amorphous-phase InGaZnO4, Zn atom (bonded to 4 O; 3.23 Å from the defect) at interstitial H (charge +1; as a hydroxyl; nearest metals Zn at 2.3 Å, Ga at 2.4 Å, Zn at 2.8 Å, In at 3.0 Å and Ga at 3.1 Å) by LAK on r2SCAN geometries (remark: such values missed their lab check; a learned potential made the glass; the structure isn't a minimum in HSE06; includes a lasting rearrangement of the glass; the sign means little, as η is near 1) => C_Q(⁶⁷Zn) -10.6 MHz